Simulation summary

r2SCAN meta-GGA gives Sc6AsTe3S2 in C2/m, monoclinic a color coordinate L* of 65, an a* coordinate in CIELAB color space of 7, a CIELAB b* of 10 and a C*_ab of 12.

r2SCAN meta-GGA gives CaNiIrGe2 in I-4m2, tetragonal a color coordinate L* of 71, an a* coordinate in CIELAB color space of 8, a CIELAB b* of 3 and a C*_ab of 9.

r2SCAN meta-GGA predicts that LaCuC in C2/m, monoclinic has a color coordinate L* of 72, an a* coordinate in CIELAB color space of 4, a CIELAB b* of 8 and a C*_ab of 9.

r2SCAN meta-GGA predicts that Sc6P2S in P2_1/c, monoclinic has a color coordinate L* of 67, an a* coordinate in CIELAB color space of 1, a CIELAB b* of 4 and a C*_ab of 5.